{"compound": "α-cristobalite SiO2(101) with 4.9 single silanols per nm², then modified (added HCl: 4.9 per nm²)", "system": "recoil ejection of HCl from the surface, kick along the outward normal to the group HCl as a whole, which has no covalent bonds to the surface and whose H lies 0.34 Å below the highest atom, 1.63 nm² cell at 0 K, one trajectory after a recoil of 0.6858 eV", "method": "r2SCAN molecular dynamics", "surface-normal KE of HCl at 28.3 fs [eV]": 0.60, "surface-normal KE of HCl at 56.8 fs [eV]": 0.48, "surface-normal KE of HCl at 89.8 fs [eV]": 0.38, "surface-normal KE of HCl at 128.8 fs [eV]": 0.29, "surface-normal KE of HCl at 170.8 fs [eV]": 0.22, "surface-normal KE of HCl at 220.3 fs [eV]": 0.17}